Task: estimate the SG4 result for tetragonal LaY3Ag2 (space group #123).
Answer: density of states within about 0.2 eV of the Fermi energy 1.141 states/eV per atom

Q: What does HSE12+SOC give for tetragonal PtAg2 (space group #139)?
A: The density of states within about 0.2 eV of the Fermi energy is 0.277 states/eV per atom and the average band velocity magnitude at E_F is 11.69 10⁵ m/s.

Task: estimate the r2SCAN+rVV10 result for hexagonal TaRuCo (space group #194) (P = 3 GPa).
Answer: density of states within about 0.2 eV of the Fermi energy 0.592 states/eV per atom

Q: What does r2SCAN-L give for monoclinic ZnSi (space group #11)?
A: The density of states within about 0.2 eV of the Fermi energy is 0.202 states/eV per atom.

Q: What does HSEsol give for Ag2PS3 (space group Imm2)?
A: The density of states within about 0.2 eV of the Fermi energy is 0.061 states/eV per atom, the Hill shear modulus is 17.46 GPa, the isotropic Young's modulus in the Voigt–Reuss–Hill (VRH) scheme is 47.94 GPa, the VRH Poisson's ratio is 0.373, the v_L (polycrystal) is 4.339 km/s and the transverse acoustic velocity v_T in polycrystalline form is 1.954 km/s.

Task: estimate the r2SCAN+D3(BJ)-ATM result for trigonal Ga4N3As (space group #156).
Answer: density of states within about 0.2 eV of the Fermi energy 0.094 states/eV per atom

Task: estimate the SOGGA result for hexagonal Rh2Zn4GeSi (space group #187).
Answer: density of states within about 0.2 eV of the Fermi energy 0.197 states/eV per atom

Q: What does DFT (r2SCAN) give for monoclinic HfWTi2Si4 (space group #6) (at the lattice parameters of HfZrTi2Si4)?
A: The density of states within about 0.2 eV of the Fermi energy is 0.517 states/eV per atom.

Q: What does DFT (PBEsol) give for orthorhombic V2NiSi2 (space group #71) (at the lattice parameters of Nb2NiSi2)?
A: The density of states within about 0.2 eV of the Fermi energy is 0.589 states/eV per atom.

Q: What does DFT (r2SCAN) give for tetragonal Ba2MnZn2As2O2 (space group #139) (+1% biaxial strain parallel to (001), zero out-of-plane strain)?
A: The density of states within about 0.2 eV of the Fermi energy is 0.050 states/eV per atom, the spin polarization near the Fermi level is 46.82 %, the max. atomic spin moment m_s is 4.205 μB, the E_strain is 2.477 meV/atom and the mean in-plane normal stress in the tension-positive convention is 1.970 GPa.

Task: estimate the vdW-DF-cx result for orthorhombic PdNi3Si4 (space group #38) (biaxial ε_∥ = +2%, (100) plane).
Answer: density of states within about 0.2 eV of the Fermi energy 0.294 states/eV per atom

Q: What does DFT (r2SCAN) give for tetragonal InGaSbN (space group #129)?
A: The density of states within about 0.2 eV of the Fermi energy is 0.223 states/eV per atom.

Q: What does r2SCAN-L give for tetragonal Si5C3Ge2 (space group #119) (+1.6% biaxial strain parallel to (001), zero out-of-plane strain)?
A: The density of states within about 0.2 eV of the Fermi energy is 0.127 states/eV per atom and the mean in-plane normal stress in the tension-positive convention is 4.412 GPa.

Task: estimate the HSEsol result for tetragonal PtCu2In (space group #123).
Answer: density of states within about 0.2 eV of the Fermi energy 0.299 states/eV per atom and average band velocity magnitude at E_F 9.075 10⁵ m/s

Task: estimate the r2SCAN+rVV10 result for MgZn5 (space group P-6m2).
Answer: density of states within about 0.2 eV of the Fermi energy 0.227 states/eV per atom

Q: What does DFT (r2SCAN) give for orthorhombic Ni2PtAl3 (space group #65)?
A: The density of states within about 0.2 eV of the Fermi energy is 0.382 states/eV per atom.

Q: What does HSEsol give for WMoSiGe3 (space group Cm)?
A: The density of states within about 0.2 eV of the Fermi energy is 0.071 states/eV per atom, the Hill shear modulus is 183.6 GPa, the isotropic Young's modulus in the Voigt–Reuss–Hill (VRH) scheme is 428.4 GPa, the VRH Poisson's ratio is 0.167, the v_L (polycrystal) is 6.696 km/s and the transverse acoustic velocity v_T in polycrystalline form is 4.234 km/s.

Q: What does DFT (r2SCAN) give for rhombohedral RaNiBr6 (space group #166)?
A: The density of states within about 0.2 eV of the Fermi energy is 0.339 states/eV per atom.

Q: What does r2SCAN+SOC give for tetragonal WPt2Cu (space group #123) (biaxial ε_∥ = -0.75%, (100) plane)?
A: The density of states within about 0.2 eV of the Fermi energy is 0.420 states/eV per atom, the average band velocity magnitude at E_F is 5.529 10⁵ m/s, the E_strain is 2.197 meV/atom and the mean in-plane normal stress in the tension-positive convention is -3.451 GPa.

Q: What does optB88-vdW give for tetragonal RhPt2Sn (space group #123)?
A: The density of states within about 0.2 eV of the Fermi energy is 0.664 states/eV per atom and the average band velocity magnitude at E_F is 2.942 10⁵ m/s.

Task: estimate the AM05 result for MgTiAgIn (space group P4mm).
Answer: density of states within about 0.2 eV of the Fermi energy 0.696 states/eV per atom and average band velocity magnitude at E_F 3.486 10⁵ m/s

Q: What does HSE12s give for trigonal Zr2Se (space group #164) (at the lattice parameters of Zr2S)?
A: The density of states within about 0.2 eV of the Fermi energy is 0.255 states/eV per atom and the average band velocity magnitude at E_F is 4.257 10⁵ m/s.

Q: What does optB88-vdW give for orthorhombic Ba2PtAu (space group #38) (P = 6 GPa)?
A: The density of states within about 0.2 eV of the Fermi energy is 0.513 states/eV per atom and the average band velocity magnitude at E_F is 5.620 10⁵ m/s.

Q: What does HSE12 give for rhombohedral Co2NiGe2 (space group #160)?
A: The density of states within about 0.2 eV of the Fermi energy is 0.317 states/eV per atom.

Q: What does HSEsol give for RhCuTe4 (space group P2/m) (-1.6% uniaxial strain along [100])?
A: The density of states within about 0.2 eV of the Fermi energy is 0.259 states/eV per atom.

Task: estimate the hybrid DFT (HSE06) result for rocksalt InAs (space group #225) (biaxial ε_∥ = +2%, (001) plane).
Answer: density of states within about 0.2 eV of the Fermi energy 0.513 states/eV per atom, average band velocity magnitude at E_F 8.579 10⁵ m/s, E_strain 9.492 meV/atom and mean in-plane normal stress in the tension-positive convention 3.117 GPa

Q: What does DFT (PBEsol) give for tetragonal BaCd2Ge2 (space group #139)?
A: The density of states within about 0.2 eV of the Fermi energy is 0.377 states/eV per atom, the ħω_p (directional average) is 3.556 eV, the unscreened plasma energy in the basal plane is 3.499 eV, the c-axis Drude plasma frequency is 3.669 eV, the ρ × λ (directional average) is 25.30 10⁻¹⁶ Ω m² and the ab-plane ρ × λ is 28.10 10⁻¹⁶ Ω m².

Task: estimate the HSEsol result for tetragonal TiV3 (space group #129).
Answer: density of states within about 0.2 eV of the Fermi energy 1.209 states/eV per atom

Q: What does hybrid DFT (HSE06) give for cubic Sc2RuNi (space group #225)?
A: The density of states within about 0.2 eV of the Fermi energy is 0.253 states/eV per atom and the average band velocity magnitude at E_F is 6.560 10⁵ m/s.

Q: What does DFT-LDA give for Sn2CSi (space group P-6m2)?
A: The density of states within about 0.2 eV of the Fermi energy is 0.146 states/eV per atom.

Q: What does N12 give for hexagonal Zr6GaSi (space group #187)?
A: The density of states within about 0.2 eV of the Fermi energy is 0.657 states/eV per atom.

Task: estimate the r2SCAN+SOC result for rhombohedral Ga5N3P2 (space group #160).
Answer: density of states within about 0.2 eV of the Fermi energy 0.042 states/eV per atom